Task: estimate the DFT (r2SCAN) result for Ge at the (11-21)[1-100] symmetric tilt grain boundary in hcp Ru (substituting for Ru 3.2 Å from the boundary plane, one solute atom per 0.84 nm²) (remark: this method missed its lab check).
Answer: segregation energy from substitutional solution in bulk ruthenium (negative when the solute is bound) -0.07 eV